Relaxed structures from a DFT study of Au on Al's site in GaAl7N8 (Cm)

They can include metastable forms and reference structures, such as a clean host or a free molecule. Learned potentials proposed many of the starting structures, and made any amorphous part.

A periodic cell (Al27AuGa4N32, atomic moments summing to 1.5 μB), relaxed in r2SCAN with forces of up to 0.13 eV/Å left:
64
Lattice="-5.0094 -6.2314 -5.3961 5.0094 -6.2314 5.3961 -5.0098 -6.2314 5.3975" pbc="T T T"
Al -5.042 -7.819 -2.711
Al -2.491 -9.364 -1.792
N -4.379 -9.338 -1.839
N -4.68 -6.235 -1.77
Au -2.507 -6.204 -1.767
N -6.961 -9.319 -0.025
Ga -5.016 -9.343 -0.003
N -1.897 -9.341 0.005
Ga 0.016 -6.231 0.027
N -1.901 -3.124 0.001
N -1.901 -6.24 0.289
Al -7.516 -10.891 0.846
N -4.371 -10.936 0.892
Al -2.493 -10.905 0.888
N 0.61 -10.874 0.917
N -4.405 -7.767 0.942
N 0.622 -7.831 0.934
N 0.619 -4.63 0.933
N 0.611 -1.588 0.92
Al -2.515 -7.829 0.966
Al -2.515 -4.641 0.96
N -6.809 -10.711 2.537
N -6.815 -14.196 2.557
Al -4.954 -14.027 2.678
N -1.926 -14.029 2.682
Al -4.954 -10.89 2.674
N -1.924 -10.898 2.687
Al -0.029 -10.879 2.684
Al -5.01 -7.788 2.719
N -1.891 -7.817 2.745
Al 0.003 -7.794 2.707
Al 0.001 -4.668 2.707
N -1.893 -4.646 2.739
N -4.411 -15.58 3.603
Al -2.518 -15.566 3.596
N -4.393 -12.458 3.564
Al -2.479 -12.465 3.603
Al -2.516 -9.358 3.599
N 0.632 -9.357 3.557
N -4.409 -9.341 3.606
Al 2.522 -9.324 3.595
N -4.375 -6.229 3.56
Al -2.479 -6.23 3.589
N 0.592 -6.231 3.591
Al 2.492 -6.227 3.595
Al -5.001 -15.57 5.399
N -1.933 -12.459 5.424
Al -5.005 -9.354 5.399
N -1.953 -9.37 5.378
Ga -0.006 -9.351 5.393
Ga -5.01 -6.232 5.391
N -1.898 -6.23 5.388
Al 0.009 -6.23 5.39
N 3.064 -6.231 5.387
Al -0.035 -12.467 5.457
Al -2.508 -7.796 6.249
Al -2.504 -14.021 6.313
Al -2.507 -10.902 6.317
N 0.604 -10.931 6.333
N 0.634 -7.758 6.29
Al 2.514 -7.789 6.281
N -1.896 -13.995 8.105
N -1.894 -10.92 8.106
Al 0.001 -10.904 8.111

A periodic cell (Al27AuGa4N32, charge +2, atomic moments summing to 1.5 μB), relaxed in r2SCAN with forces of up to 0.12 eV/Å left:
64
Lattice="-5.0094 -6.2314 -5.3961 5.0094 -6.2314 5.3961 -5.0098 -6.2314 5.3975" pbc="T T T"
Al -5.037 -7.852 -2.729
Al -2.508 -9.419 -1.772
N -4.386 -9.348 -1.834
N -4.563 -6.23 -1.789
Au -2.498 -6.229 -1.788
N -6.907 -12.461 0.006
N -6.963 -9.329 -0.011
Ga -5.016 -9.345 -0.001
N -1.899 -9.349 0.006
N -1.899 -3.111 0.006
N -1.914 -6.231 0.208
Al -7.532 -10.897 0.831
N -4.386 -10.932 0.909
Al -2.493 -10.913 0.895
N 0.61 -10.874 0.918
N -4.401 -7.764 0.93
N 0.615 -7.825 0.928
N 0.614 -4.635 0.928
N 0.61 -1.587 0.918
Al -2.526 -7.859 0.961
Al -2.527 -4.602 0.961
N -6.852 -14.198 2.598
N -6.852 -10.725 2.598
Al -4.937 -14.045 2.683
N -1.913 -14.019 2.7
Al -4.937 -10.878 2.683
N -1.913 -10.904 2.701
Al -0.027 -10.84 2.667
Al -5.005 -7.778 2.715
N -1.892 -7.798 2.722
Al 0.004 -7.781 2.71
N -1.893 -4.661 2.722
Al 0.003 -4.679 2.71
N -4.41 -15.583 3.601
Al -2.508 -15.576 3.6
N -4.428 -12.461 3.559
Al -2.503 -12.462 3.598
N -4.41 -9.34 3.601
Al -2.508 -9.346 3.599
N 0.624 -9.343 3.562
Al 2.501 -9.272 3.624
N -4.375 -6.23 3.564
Al -2.486 -6.23 3.597
N 0.594 -6.23 3.596
Al 2.491 -6.23 3.595
Al -5.002 -15.575 5.396
Ga -4.943 -12.462 5.428
N -1.919 -12.461 5.399
N -1.954 -9.363 5.385
Al -5.002 -9.349 5.396
Ga -0.006 -9.347 5.395
Al 0.011 -6.23 5.392
N 3.055 -6.23 5.389
Al -0.032 -12.462 5.479
Al -2.523 -7.795 6.228
Al -2.498 -14.019 6.309
Al -2.499 -10.903 6.309
N 0.608 -10.928 6.327
N 0.623 -7.76 6.305
Al 2.516 -7.779 6.29
N -1.892 -13.997 8.094
N -1.892 -10.926 8.095
Al 0.004 -10.913 8.112
Ga -0.007 -12.462 10.784

A periodic cell (Al27AuGa4N32, charge +4), relaxed in r2SCAN with forces of up to 0.48 eV/Å left:
64
Lattice="-5.0094 -6.2314 -5.3961 5.0094 -6.2314 5.3961 -5.0098 -6.2314 5.3975" pbc="T T T"
Al -5.152 -7.875 -2.765
Au -2.914 -6.018 -2.262
N -4.422 -9.353 -1.879
Al -2.491 -3.103 -1.863
Al -7.508 -9.426 -1.801
N -4.893 -6.299 -1.831
Al -2.642 -9.648 -1.62
N -1.849 -6.821 -0.875
N -6.948 -9.325 -0.06
N -1.909 -3.17 -0.068
Ga -5.034 -9.358 -0.004
N -1.9 -9.407 0.024
N -1.861 -6.305 0.211
Al -7.499 -10.873 0.793
N -4.372 -10.95 0.854
Al -2.513 -10.981 0.899
N 0.622 -10.888 0.904
N 0.628 -7.868 0.914
N -4.397 -7.762 0.904
N 0.615 -4.622 0.911
N 0.554 -1.607 0.891
Al -2.568 -4.552 0.958
Al -2.578 -8.032 1.059
N -6.761 -10.727 2.506
N -2.094 -14.083 2.621
Al -4.912 -10.891 2.646
Al -0.101 -10.842 2.642
Al -4.323 -14.02 2.664
N -1.948 -10.863 2.664
Al -5.014 -7.792 2.705
N -1.886 -7.823 2.733
Al 0.013 -7.803 2.692
N -1.898 -4.692 2.667
Al -0.019 -4.717 2.667
N -4.284 -12.422 3.533
N 0.623 -9.371 3.53
Al 2.491 -6.27 3.549
N -4.384 -6.23 3.531
Al -2.502 -6.235 3.532
N -4.411 -15.602 3.581
Al -2.335 -12.428 3.584
Al -2.524 -9.367 3.599
N -4.394 -9.338 3.582
N 0.597 -6.241 3.557
Al -5.031 -9.387 5.336
N -1.903 -6.216 5.337
N 3.061 -6.246 5.34
Al -4.998 -15.592 5.369
Ga -4.538 -12.479 5.393
N -1.992 -12.457 5.442
Al -0.094 -12.485 5.436
Ga -0.005 -9.354 5.354
N -1.952 -9.333 5.41
Al 0.007 -6.236 5.354
Al -2.657 -7.75 5.956
N 0.619 -7.769 6.242
Al 2.52 -7.814 6.15
Al -2.484 -14.067 6.317
N 0.598 -10.96 6.28
Al -2.496 -10.862 6.328
N -1.887 -14.016 8.081
N -1.897 -10.897 8.097
Al -0.002 -10.911 8.082
Ga -0.026 -12.438 10.744

A periodic cell (Al27AuGa4N32, charge -2), relaxed in r2SCAN with forces of up to 0.18 eV/Å left:
64
Lattice="-5.0094 -6.2314 -5.3961 5.0094 -6.2314 5.3961 -5.0098 -6.2314 5.3975" pbc="T T T"
Al -5.031 -7.806 -2.702
Au -2.72 -6.311 -1.896
Al -7.516 -9.354 -1.805
N -4.379 -9.356 -1.845
Al -2.473 -9.343 -1.814
N -4.928 -6.225 -1.778
Al -2.472 -3.134 -1.814
N -6.956 -9.331 -0.027
Ga -5.014 -9.348 -0.006
N -1.89 -9.349 -0.005
N -1.892 -3.128 -0.004
N -1.835 -6.234 0.258
Al -7.495 -10.907 0.911
N -4.368 -10.944 0.883
Al -2.496 -10.899 0.88
N 0.617 -10.876 0.918
N -4.395 -7.766 0.937
Al -2.488 -7.79 0.911
N 0.633 -7.85 0.933
Al -2.49 -4.683 0.914
N 0.632 -4.628 0.932
N 0.614 -1.601 0.913
N -6.735 -14.296 2.532
N -6.763 -10.673 2.554
N -1.935 -14.074 2.66
Al -4.942 -14.033 2.687
Al -4.963 -10.908 2.688
N -1.941 -10.86 2.657
Al -0.034 -10.888 2.69
Al -5.01 -7.801 2.713
N -1.891 -7.813 2.729
Al 0.001 -7.801 2.697
N -1.891 -4.662 2.728
Al 0 -4.675 2.696
N -4.385 -15.603 3.613
N -4.316 -12.468 3.551
Al -2.367 -12.467 3.598
Al -2.515 -9.352 3.588
N 0.632 -9.352 3.552
N -4.393 -9.337 3.611
N -4.372 -6.239 3.559
Al -2.474 -6.237 3.588
N 0.592 -6.237 3.587
Al 2.498 -6.241 3.597
Al -4.995 -15.58 5.395
Ga -4.986 -12.471 5.386
Al -0.041 -12.467 5.439
Al -4.998 -9.361 5.395
N -1.949 -9.378 5.363
Ga -0.005 -9.356 5.391
Ga -4.997 -6.236 5.401
N -1.894 -6.24 5.387
Al 0.008 -6.238 5.391
N 3.071 -6.236 5.392
N -1.951 -12.469 5.469
Al -2.501 -14.037 6.327
Al -2.503 -10.901 6.327
N 0.613 -10.938 6.336
Al -2.488 -7.804 6.302
N 0.649 -7.76 6.277
Al 2.52 -7.807 6.276
N -1.893 -13.998 8.12
N -1.895 -10.946 8.121
Al -0.001 -10.906 8.113

A periodic cell (Al27AuGa4N32, charge -4), relaxed in r2SCAN with forces of up to 0.13 eV/Å left:
64
Lattice="-5.0094 -6.2314 -5.3961 5.0094 -6.2314 5.3961 -5.0098 -6.2314 5.3975" pbc="T T T"
Al -4.86 -7.719 -2.655
Au -2.594 -6.558 -2.023
Al -2.475 -9.212 -1.857
Al -7.449 -9.359 -1.777
N -4.409 -9.386 -1.833
Al -2.498 -3.15 -1.786
Ga -9.996 -12.454 -0.004
N -1.919 -12.455 -0.002
N -6.948 -9.342 0.026
Ga -5.015 -9.335 -0.003
N -1.877 -9.328 -0.025
N -1.887 -3.135 -0.002
N -1.85 -6.192 0.195
Al -2.509 -10.879 0.837
N -4.383 -10.935 0.878
Al -2.497 -7.755 0.854
N -4.408 -7.737 0.932
Al -2.503 -4.665 0.928
N 0.607 -4.623 0.929
N 0.588 -1.605 0.876
Al -7.497 -10.94 0.964
N 0.616 -10.872 0.953
N 0.607 -7.842 0.954
N -6.345 -14.857 2.212
N -1.988 -10.794 2.591
N -6.78 -10.718 2.62
Al -4.803 -14.071 2.667
N -1.9 -14.106 2.662
Al -4.961 -10.919 2.692
Al -0.085 -10.857 2.714
Al -5.033 -7.765 2.713
N -1.926 -7.78 2.692
Al -0.033 -7.806 2.713
N -1.883 -4.676 2.729
Al 0.002 -4.682 2.695
N -4.263 -12.467 3.548
Al -2.562 -9.326 3.536
N -4.405 -6.184 3.539
Al -2.205 -12.45 3.606
N -4.434 -9.319 3.58
N 0.605 -9.343 3.585
N 0.565 -6.252 3.589
Al 2.466 -6.271 3.621
Al -2.508 -6.224 3.592
N -4.286 -15.61 3.694
N -0.197 -12.383 3.667
N -2.031 -9.39 5.275
Al -4.983 -15.58 5.411
Ga -4.979 -12.462 5.365
Al -4.997 -9.357 5.382
N -1.892 -6.242 5.387
Al 0.007 -6.234 5.389
Al -0.093 -12.427 5.468
Ga -0.101 -9.3 5.494
N -2.003 -12.47 5.554
N 0.747 -7.706 6.234
N 0.603 -10.915 6.35
Al 2.59 -7.8 6.289
Al -2.527 -14.041 6.359
Al -2.523 -10.867 6.357
Al -2.485 -7.78 6.432
N -1.917 -14.027 8.147
Al -0.108 -10.763 8.101
N -1.983 -11.004 8.169

A periodic cell (Al27AuGa4N32, charge -3, atomic moments summing to 0.6 μB), relaxed in r2SCAN:
64
Lattice="-5.0094 -6.2314 -5.3961 5.0094 -6.2314 5.3961 -5.0098 -6.2314 5.3975" pbc="T T T"
Al -5.015 -7.774 -2.677
Au -2.719 -6.227 -1.968
N -4.399 -9.356 -1.836
Al -2.492 -9.316 -1.806
Al -2.493 -3.144 -1.806
N -1.948 -12.462 0.001
Ga -0.001 -12.462 0.012
N -6.981 -9.33 -0.023
Ga -5.041 -9.345 0.005
N -1.905 -9.329 -0.007
Al -0.004 -9.338 0
N -1.905 -3.131 -0.007
Al -0.004 -3.122 -0.001
N -1.845 -6.231 0.234
Al -7.519 -10.92 0.944
N -4.364 -10.941 0.87
Al -2.497 -10.882 0.878
N 0.59 -10.861 0.913
Al -2.507 -7.775 0.904
N 0.606 -7.845 0.939
Al -2.507 -4.686 0.903
N 0.606 -4.615 0.94
N 0.59 -1.599 0.914
N -4.417 -7.761 0.952
N -6.694 -14.34 2.521
N -6.692 -10.58 2.518
N -1.958 -14.116 2.635
N -1.957 -10.808 2.635
Al -4.919 -14.027 2.689
Al -4.917 -10.896 2.688
Al -0.003 -10.919 2.72
Al -5.034 -7.802 2.727
N -1.909 -7.792 2.725
Al -0.021 -7.792 2.698
N -1.91 -4.669 2.725
Al -0.022 -4.668 2.699
N -4.389 -15.604 3.626
Al -2.517 -15.59 3.592
N -4.281 -12.462 3.552
Al -2.254 -12.462 3.611
N -4.388 -9.32 3.626
Al -2.516 -9.334 3.592
N 0.611 -9.335 3.56
N -4.392 -6.23 3.565
Al -2.495 -6.23 3.591
N 0.576 -6.23 3.587
Al 2.479 -6.23 3.607
N -0.233 -12.463 3.664
Ga -4.986 -12.461 5.372
N -1.972 -9.361 5.374
Ga -0.031 -9.348 5.401
N -1.903 -6.23 5.383
Al -0.002 -6.23 5.39
Al -0.086 -12.462 5.464
N -2.006 -12.462 5.552
N 0.593 -10.932 6.348
Al -2.509 -7.771 6.34
N 0.644 -7.751 6.266
Al 2.511 -7.809 6.273
Al -2.529 -14.042 6.351
Al -2.529 -10.882 6.351
N -1.917 -13.99 8.144
N -1.917 -10.932 8.144
Al -0.025 -10.891 8.123

A periodic cell (Al27AuGa4N32, charge -1, atomic moments summing to 0.8 μB), relaxed in r2SCAN with forces of up to 0.14 eV/Å left:
64
Lattice="-5.0094 -6.2314 -5.3961 5.0094 -6.2314 5.3961 -5.0098 -6.2314 5.3975" pbc="T T T"
Al -5.03 -7.81 -2.699
Al -2.478 -9.359 -1.808
N -4.379 -9.344 -1.838
N -4.721 -6.225 -1.765
Au -2.547 -6.205 -1.801
Al -2.481 -3.099 -1.809
Ga -10.013 -12.462 0.003
N -6.962 -9.315 -0.035
Ga -5.019 -9.345 -0.003
N -1.896 -9.349 0.004
Ga 0.007 -6.232 0.013
N -1.895 -3.116 0.003
N -1.894 -6.239 0.292
Al -7.505 -10.884 0.874
N -4.369 -10.937 0.892
Al -2.493 -10.904 0.889
N 0.613 -10.872 0.922
N -4.408 -7.765 0.941
Al -2.513 -7.822 0.944
N 0.622 -7.833 0.933
Al -2.513 -4.646 0.94
N 0.621 -4.631 0.933
N 0.615 -1.589 0.925
N -6.791 -14.273 2.542
N -6.795 -10.644 2.529
Al -4.982 -14.041 2.679
N -1.923 -14.03 2.681
Al -4.979 -10.882 2.677
N -1.923 -10.892 2.681
Al -0.021 -10.878 2.697
Al -5.017 -7.789 2.72
N -1.894 -7.814 2.736
Al 0 -7.792 2.705
Al 0 -4.667 2.705
N -1.893 -4.648 2.734
N -4.398 -15.589 3.61
Al -2.514 -15.566 3.591
N -4.388 -12.461 3.555
Al -2.471 -12.461 3.602
Al -2.513 -9.357 3.593
N -4.4 -9.335 3.61
N 0.63 -9.344 3.558
N -4.375 -6.231 3.563
Al -2.479 -6.231 3.59
N 0.586 -6.229 3.594
Al 2.49 -6.23 3.6
Al -5 -15.573 5.4
N -1.941 -12.462 5.431
Al -4.999 -9.351 5.4
N -1.954 -9.377 5.365
Ga -0.01 -9.349 5.393
N -1.899 -6.231 5.392
Al 0.005 -6.231 5.396
N 3.067 -6.232 5.392
Al -0.037 -12.461 5.452
Al -2.503 -14.024 6.322
Al -2.503 -10.901 6.323
N 0.603 -10.929 6.338
Al -2.492 -7.807 6.28
N 0.64 -7.756 6.289
Al 2.516 -7.79 6.284
N -1.899 -13.981 8.114
N -1.899 -10.942 8.115
Al -0.006 -10.903 8.116

A periodic cell (Al27AuGa4N32, charge +1, atomic moments summing to 2.3 μB), relaxed in r2SCAN with forces of up to 0.12 eV/Å left:
64
Lattice="-5.0094 -6.2314 -5.3961 5.0094 -6.2314 5.3961 -5.0098 -6.2314 5.3975" pbc="T T T"
Al -5.055 -7.835 -2.72
Al -2.502 -9.404 -1.779
N -4.384 -9.343 -1.836
N -4.666 -6.23 -1.794
Au -2.532 -6.23 -1.821
N -6.911 -12.461 0.009
N -6.96 -9.328 -0.012
Ga -5.016 -9.343 -0.001
N -1.9 -9.347 0.005
N -1.9 -3.113 0.005
N -1.873 -6.23 0.208
Al -7.527 -10.891 0.849
N -4.385 -10.932 0.904
Al -2.5 -10.908 0.894
N 0.61 -10.874 0.924
N -4.398 -7.758 0.928
N 0.621 -7.832 0.933
N 0.621 -4.629 0.933
N 0.61 -1.587 0.924
Al -2.516 -7.838 0.95
Al -2.515 -4.622 0.95
N -6.823 -14.207 2.595
N -6.823 -10.716 2.595
Al -4.933 -14.04 2.689
N -1.93 -14.032 2.693
Al -4.933 -10.884 2.689
N -1.929 -10.891 2.693
Al -0.045 -10.857 2.676
Al -5.002 -7.78 2.713
N -1.89 -7.796 2.723
Al 0.005 -7.785 2.708
N -1.89 -4.664 2.723
Al 0.005 -4.675 2.708
N -4.406 -15.59 3.606
Al -2.513 -15.579 3.599
N -4.397 -12.462 3.561
Al -2.484 -12.461 3.597
N -4.406 -9.333 3.606
Al -2.513 -9.344 3.598
N 0.625 -9.349 3.56
Al 2.508 -9.288 3.617
N -4.375 -6.23 3.566
Al -2.484 -6.23 3.598
N 0.595 -6.23 3.598
Al 2.494 -6.23 3.597
Al -5.002 -15.575 5.399
Ga -4.943 -12.462 5.42
N -1.932 -12.461 5.413
N -1.95 -9.363 5.384
Al -5.002 -9.349 5.399
Ga -0.006 -9.349 5.395
Al 0.008 -6.23 5.396
N 3.057 -6.23 5.392
Ga 5.004 -6.23 5.393
Al -0.043 -12.462 5.458
Al -2.517 -7.8 6.245
Al -2.503 -14.021 6.312
Al -2.503 -10.901 6.311
N 0.612 -10.934 6.324
N 0.624 -7.76 6.3
Al 2.509 -7.784 6.29
N -1.89 -13.997 8.099
N -1.89 -10.926 8.098
Al 0.007 -10.911 8.109

A periodic cell (Al27AuGa4N32, charge +3, atomic moments summing to 0.8 μB), relaxed in r2SCAN with forces of up to 0.12 eV/Å left:
64
Lattice="-5.0094 -6.2314 -5.3961 5.0094 -6.2314 5.3961 -5.0098 -6.2314 5.3975" pbc="T T T"
Al -5.05 -7.855 -2.737
Al -2.521 -9.413 -1.761
N -4.392 -9.344 -1.838
N -4.559 -6.228 -1.781
Au -2.492 -6.227 -1.796
N -6.967 -9.332 -0.007
Ga -5.019 -9.342 -0.003
N -1.906 -9.344 0.006
Al -0.001 -9.342 -0.002
N -1.906 -3.115 0.004
N -1.924 -6.231 0.181
Al -7.547 -10.905 0.81
N -4.394 -10.932 0.904
Al -2.498 -10.912 0.89
N 0.601 -10.875 0.915
N -4.407 -7.764 0.93
N 0.606 -7.825 0.926
N 0.606 -4.634 0.925
N 0.602 -1.583 0.915
Al -2.538 -7.867 0.968
Al -2.538 -4.592 0.968
N -6.854 -14.14 2.6
N -6.855 -10.778 2.595
Al -4.915 -14.032 2.682
N -1.921 -14.017 2.698
Al -4.916 -10.887 2.681
N -1.922 -10.902 2.699
Al -0.041 -10.834 2.659
Al -5.005 -7.78 2.713
N -1.898 -7.796 2.72
Al -0.003 -7.778 2.708
N -1.899 -4.66 2.72
Al -0.003 -4.681 2.707
N -4.419 -15.577 3.601
Al -2.513 -15.574 3.598
N -4.417 -12.459 3.566
Al -2.5 -12.46 3.602
N -4.419 -9.342 3.6
Al -2.513 -9.344 3.597
N 0.617 -9.346 3.559
Al 2.488 -9.274 3.634
N -4.386 -6.228 3.56
Al -2.495 -6.228 3.589
N 0.59 -6.229 3.592
Al 2.479 -6.228 3.599
Ga -4.937 -12.461 5.425
N -1.922 -12.46 5.403
N -1.958 -9.357 5.389
Al -5.01 -9.348 5.394
Ga -0.009 -9.346 5.393
N -1.903 -6.229 5.391
Al 0.006 -6.229 5.384
N 3.048 -6.229 5.386
Ga 4.994 -6.229 5.38
Al -0.039 -12.46 5.49
Al -2.536 -7.784 6.208
Al -2.507 -14.019 6.304
Al -2.507 -10.901 6.304
N 0.603 -10.925 6.325
N 0.615 -7.757 6.301
Al 2.511 -7.778 6.286
N -1.895 -14.006 8.09
N -1.895 -10.913 8.09
Al 0.005 -10.907 8.109

A periodic cell (Al27AuGa4N32, atomic moments summing to 1.5 μB), relaxed in r2SCAN with forces of up to 0.12 eV/Å left:
64
Lattice="-5.0094 -6.2314 -5.3961 5.0094 -6.2314 5.3961 -5.0098 -6.2314 5.3975" pbc="T T T"
Al -5.008 -7.784 -2.702
N -4.372 -9.346 -1.864
Al -2.487 -9.35 -1.82
N -4.421 -6.234 -1.79
Al -2.519 -6.259 -1.74
N -6.907 -9.17 -0.153
Ga -4.986 -9.337 -0.027
N -1.927 -9.344 -0.016
Al -5.002 -6.231 0.012
Ga -0.008 -6.234 0.002
Al 0.003 -3.11 0.006
N -1.955 -6.262 0.05
N -1.898 -3.084 0.053
N -4.417 -10.934 0.931
Al -2.502 -10.899 0.905
N 0.38 -10.875 0.912
N -4.397 -7.761 0.924
Al -2.51 -7.812 0.914
N 0.615 -7.828 0.918
Al -2.495 -4.67 0.897
N 0.61 -4.642 0.914
N 0.617 -1.578 0.917
Au -7.456 -10.913 1.029
N -6.909 -14.007 2.702
Al -5.01 -14.007 2.697
N -1.89 -14.001 2.68
N -1.919 -10.9 2.714
Al -0.023 -10.902 2.74
Al -5.009 -7.797 2.698
N -1.891 -7.815 2.682
Al 0.002 -7.797 2.696
N -1.897 -4.669 2.687
Al 0.001 -4.671 2.691
Al -4.965 -10.906 2.754
N -6.812 -10.91 3.052
Al -2.527 -15.566 3.524
N -4.392 -6.231 3.541
Al -2.5 -6.242 3.532
N -4.426 -15.575 3.578
N -4.362 -12.482 3.574
Al -2.479 -12.469 3.607
N -4.396 -9.326 3.611
Al -2.505 -9.339 3.603
N 0.624 -9.344 3.569
N 0.608 -6.23 3.569
Al 2.5 -6.227 3.573
Al 2.516 -9.317 3.66
N -1.834 -6.41 5.247
Al -5.033 -15.547 5.367
N -1.894 -12.447 5.407
N -1.951 -9.362 5.401
Ga -0.005 -9.346 5.405
Al 0.043 -6.243 5.372
N 3.026 -6.229 5.377
Al -2.512 -13.993 6.308
Al -2.509 -10.908 6.302
N 0.621 -10.934 6.316
Al -2.509 -7.805 6.305
N 0.616 -7.758 6.321
Al 2.503 -7.772 6.307
N -1.898 -14.024 8.099
N -1.895 -10.908 8.088
Al -0.001 -10.905 8.088
Ga -0.031 -12.492 10.759

A periodic cell (Al27AuGa4N32, charge +2, atomic moments summing to 1.5 μB), relaxed in r2SCAN with forces of up to 0.13 eV/Å left:
64
Lattice="-5.0094 -6.2314 -5.3961 5.0094 -6.2314 5.3961 -5.0098 -6.2314 5.3975" pbc="T T T"
Al -5.01 -7.788 -2.695
Al -2.481 -9.361 -1.81
N -4.379 -9.347 -1.849
N -4.422 -6.234 -1.794
Al -2.538 -6.3 -1.747
N -6.935 -9.16 -0.114
N -1.97 -12.454 -0.001
N -1.916 -9.352 0
Ga -4.951 -9.314 -0.027
Al -5.001 -6.223 0.015
N -1.951 -6.24 0.022
Ga -0.004 -6.22 0.005
N -1.892 -3.11 0.028
Al 0.009 -3.122 0.009
Au -7.474 -10.876 0.904
N -4.452 -10.932 0.922
Al -2.52 -10.897 0.908
N 0.494 -10.858 0.921
N -4.394 -7.755 0.925
Al -2.498 -7.798 0.912
N 0.608 -7.814 0.924
Al -2.502 -4.672 0.904
N 0.614 -4.641 0.924
N 0.611 -1.583 0.924
N -6.907 -14.022 2.707
Al -5.006 -14.012 2.697
N -1.892 -14.009 2.691
Al -4.939 -10.91 2.741
N -1.91 -10.901 2.698
Al -5.006 -7.793 2.701
N -1.895 -7.811 2.69
Al -0.001 -7.794 2.702
N -1.898 -4.671 2.705
Al 0.005 -4.675 2.697
Al -0.026 -10.899 2.777
N -6.861 -10.92 2.918
Al -2.545 -15.567 3.502
Al -2.507 -6.247 3.524
N -4.427 -15.577 3.587
N -4.375 -12.473 3.57
Al -2.482 -12.469 3.603
N -4.411 -9.341 3.605
Al -2.507 -9.342 3.6
N 0.623 -9.342 3.568
N -4.389 -6.23 3.556
N 0.603 -6.233 3.586
Al 2.504 -6.222 3.581
Al 2.499 -9.291 3.656
N -1.836 -6.419 5.298
Al -5.036 -15.509 5.359
N -1.894 -12.445 5.398
N -1.947 -9.365 5.393
Ga 0 -9.353 5.41
Ga -5.042 -6.288 5.358
Al 0.075 -6.264 5.379
Al -2.532 -13.937 6.337
Al -2.509 -10.907 6.308
N 0.62 -10.935 6.323
Al -2.521 -7.856 6.333
N 0.628 -7.766 6.324
Al 2.515 -7.79 6.307
N -1.897 -14.02 8.103
N -1.899 -10.911 8.094
Al -0.006 -10.907 8.09

A periodic cell (Al27AuGa4N32, charge +4), relaxed in r2SCAN with forces of up to 0.36 eV/Å left:
64
Lattice="-5.0094 -6.2314 -5.3961 5.0094 -6.2314 5.3961 -5.0098 -6.2314 5.3975" pbc="T T T"
Al -5.014 -7.775 -2.735
N -4.4 -9.339 -1.904
Al -2.484 -9.327 -1.913
N -4.442 -6.206 -1.834
Al -2.588 -6.351 -1.747
N -2.025 -9.289 -0.078
Al -0.112 -9.257 -0.077
Ga -4.533 -9.353 -0.041
N -1.963 -6.222 -0.026
N -1.894 -3.084 0.032
Au -7.893 -11.125 0.505
Al -2.516 -4.672 0.844
N -4.318 -10.966 0.879
Al -2.374 -10.902 0.877
N 0.174 -10.803 0.884
N 0.601 -7.816 0.875
N -4.421 -7.741 0.901
Al -2.503 -7.749 0.893
N 0.615 -4.634 0.881
N 0.612 -1.568 0.893
N -6.74 -10.357 1.838
N -6.919 -13.969 2.641
Al -5.033 -13.98 2.644
N -1.886 -7.811 2.631
N -1.898 -4.681 2.645
N -1.897 -14.028 2.709
Al -4.573 -10.875 2.702
N -2.002 -10.901 2.729
Al -0.101 -10.884 2.735
Al -5.002 -7.777 2.684
Al -0.017 -7.788 2.677
Al 0.003 -4.678 2.652
N -6.774 -10.867 2.942
Al -2.648 -15.6 3.241
N -4.385 -12.481 3.549
N 0.619 -9.349 3.533
Al -2.479 -6.265 3.48
N -4.378 -6.217 3.529
N 0.615 -6.226 3.525
N -4.453 -15.559 3.56
Al -2.496 -12.498 3.615
N -4.389 -9.293 3.592
Al -2.493 -9.292 3.601
Al 2.485 -6.151 3.584
Al 2.437 -9.121 3.744
N -1.767 -6.416 5.208
Al 0.092 -6.255 5.333
Ga 4.917 -6.304 5.321
N -1.904 -12.468 5.391
Ga -5.039 -12.421 5.36
Al -0.007 -12.446 5.381
Al -4.996 -9.335 5.384
N -1.942 -9.348 5.375
Ga -0.012 -9.346 5.399
N 3.011 -6.245 5.363
Al -2.505 -7.806 6.249
Al -2.508 -10.867 6.264
N 0.616 -10.935 6.294
N 0.634 -7.766 6.3
Al 2.499 -7.761 6.301
Al -2.632 -13.723 6.475
N -1.897 -13.964 8.123
N -1.9 -10.887 8.05
Al -0.023 -10.919 8.055

A periodic cell (Al27AuGa4N32, charge -2), relaxed in r2SCAN with forces of up to 0.20 eV/Å left:
64
Lattice="-5.0094 -6.2314 -5.3961 5.0094 -6.2314 5.3961 -5.0098 -6.2314 5.3975" pbc="T T T"
Al -5.012 -7.776 -2.697
N -4.374 -9.339 -1.869
Al -2.499 -9.324 -1.819
N -4.429 -6.226 -1.777
Al -2.51 -6.212 -1.79
Al -2.482 -3.109 -1.781
N -6.859 -9.12 -0.143
Al -4.976 -12.454 -0.002
Ga -5 -9.35 0
N -1.956 -9.285 -0.039
Al -0.042 -9.312 -0.018
N -1.967 -6.238 0.038
Ga -0.021 -6.225 -0.004
N -1.905 -3.081 0.044
Al -0.004 -3.103 0.002
N -4.331 -10.926 0.927
Al -2.377 -10.887 0.912
N 0.088 -10.865 0.909
Al -2.522 -7.785 0.908
N 0.612 -7.812 0.919
N -4.394 -7.74 0.939
Al -2.499 -4.657 0.9
N 0.603 -4.633 0.917
N 0.614 -1.58 0.92
Au -7.704 -10.918 1.052
N -6.904 -14 2.704
Al -5.008 -14 2.704
N -1.891 -13.987 2.675
Al -4.947 -10.897 2.721
Al -0.035 -10.894 2.728
Al -5.006 -7.783 2.703
N -1.892 -7.808 2.671
Al -0.002 -7.786 2.699
N -1.902 -4.659 2.692
Al -0.007 -4.66 2.697
N -1.947 -10.888 2.779
N -6.743 -10.898 3.056
N -4.419 -15.563 3.589
Al -2.503 -15.554 3.583
N -4.355 -12.482 3.581
Al -2.479 -12.465 3.632
N -4.388 -9.306 3.617
Al -2.506 -9.32 3.627
N 0.618 -9.334 3.58
N -4.381 -6.225 3.551
Al -2.473 -6.235 3.591
N 0.609 -6.216 3.562
Al 2.491 -6.226 3.575
N -1.776 -6.453 5.248
Al -0.003 -12.458 5.419
N -1.902 -12.427 5.435
N -1.962 -9.359 5.43
Ga -0.02 -9.328 5.413
N 3.002 -6.259 5.357
Ga 4.971 -6.253 5.372
Al -2.497 -14.022 6.299
Al -2.512 -10.897 6.315
N 0.616 -10.924 6.327
Al -2.494 -7.752 6.296
N 0.624 -7.76 6.338
Al 2.497 -7.772 6.306
N -1.894 -14.008 8.102
N -1.89 -10.895 8.103
Al 0.009 -10.896 8.107
